compound	space group	theory	remark	formation enthalpy [eV/atom]
ordered HgSe0.8Te0.2	#156	BEEF-vdW	-	-0.06
Ti5CrMn6	Immm	PBEsol	-	-0.27
TaB3	#166	RPA@r2SCAN	-	-0.49
C10H12N2O4	P-1	r2SCAN+D3(BJ)	doubtful: it includes the strain energy of another functional's geometry	-0.42
ZnPb4SeTe4	#160	PET-MAD-S 1.6 (machine-learned potential)	-	-0.47
Fe9Al2Zn	P-3m1	r²SCAN	-	-0.11
Hf2V2C3N	R-3m	vdW-DF2	-	-0.88
ZrSc2MgO6	#146	HSE06	-	-3.51
CdBaNaAs	#129	HSE06	-	-0.45
TlY2RbSe4	#187	LDA	doubtful: it includes the strain energy of another functional's geometry	-1.56
Sc3MgSe	#65	BEEF-vdW	-	-0.41
RuMn3Ag2	Pm	GAM	doubtful: it includes the strain energy of another functional's geometry	0.25